Computed values

Ba4NiTa10O30 in C2
functional: r2SCAN+U
m_e*: 0.75 mₑ

Rb₂Au(HF₂)F₄ in I4/mmm, tetragonal
functional: r2SCAN meta-GGA
m_e*: 7.10 mₑ

Rb3HClF in P21/m
functional: r2SCAN+rVV10
m_e*: 0.62 mₑ

CH₃N₄NaO₂ in P2₁/c, monoclinic
functional: r2SCAN+rVV10
m_e*: 7.80 mₑ

KNa2CrH6 in P21/c
functional: r2SCAN meta-GGA
m_e*: 0.75 mₑ

K2ThBr8 in C2/m
functional: r2SCAN+rVV10
m_e*: 16.00 mₑ

CsGeH in P21/m
functional: r2SCAN+rVV10
m_e*: 0.24 mₑ

RbTa(AsO4)2 in C2/m
functional: r2SCAN meta-GGA
m_e*: 1.10 mₑ

Ra2OIF in C2/m
functional: r2SCAN+rVV10
m_e*: 0.36 mₑ

orthorhombic PbBr₂
functional: r2SCAN+rVV10
m_e*: 0.79 mₑ

Tl₂BeGeTe₄ in I-42m, tetragonal
functional: r2SCAN+rVV10
m_e*: 0.53 mₑ

Nd₃S₂Cl₅ in P2₁/c, monoclinic
functional: r2SCAN+rVV10
m_e*: 2.80 mₑ

CsRb₄K₃F₈ in R-3m, rhombohedral
functional: r2SCAN meta-GGA
m_e*: 0.50 mₑ

Rb4AsCl in I41/amd
functional: r2SCAN+rVV10
m_e*: 0.21 mₑ

SrCaMnF₆ in P312, trigonal
functional: r2SCAN+U
m_e*: 0.56 mₑ

Na₂UO₂Se₂ in C2/m, monoclinic
functional: r2SCAN meta-GGA
m_e*: 11.00 mₑ

Na₂Ca₃PaSe₆ in C2/m, monoclinic
functional: r2SCAN+rVV10
m_e*: 4.40 mₑ

K₄HgSb₂ in R-3m, rhombohedral
functional: r2SCAN+rVV10
m_e*: 0.28 mₑ

KSn₂Cl₅ in I4/mcm, tetragonal
functional: r2SCAN+rVV10
m_e*: 0.56 mₑ

K₃Y₃SnS₈ in R-3m, rhombohedral
functional: r2SCAN+rVV10
m_e*: 0.38 mₑ

AgHg₄F₁₀ in C2/m, monoclinic
functional: r2SCAN meta-GGA
m_e*: 6.10 mₑ

Na₂Mn₃PuS₆ in C2/m, monoclinic
functional: r2SCAN meta-GGA
m_e*: 8.40 mₑ

NiTi(PO₄)₂ in R3, rhombohedral
functional: r2SCAN+U
m_e*: 25.00 mₑ

CsCaPmCl6 in P-31c
functional: r2SCAN+rVV10
m_e*: 10.00 mₑ